Simulation summary

[r2SCAN meta-GGA] TiW3 (space group Fm-3m), interstitial Ni: relaxation volume of one Ni interstitial = 15.9 Å3, M_tot(host cell + one Ni atom) − M_tot(host cell) = 0.00 μ_B
[r2SCAN meta-GGA] Ga5CuO8 (space group F-43m, #216), Ni_i center: relaxation volume of one Ni interstitial = 17.0 Å3, M_tot(host cell + one Ni atom) − M_tot(host cell) = 0.18 μ_B
[r2SCAN meta-GGA] Cu4Ge (space group I4/m), interstitial Ni: relaxation volume of one Ni interstitial = 19.5 Å3, M_tot(host cell + one Ni atom) − M_tot(host cell) = 0.00 μ_B
[r2SCAN+rVV10] ordered In0.75Ga0.25Bi (space group P-43m, #215), Ni_i center: relaxation volume of one Ni interstitial = -90.4 Å3, M_tot(host cell + one Ni atom) − M_tot(host cell) = 0.00 μ_B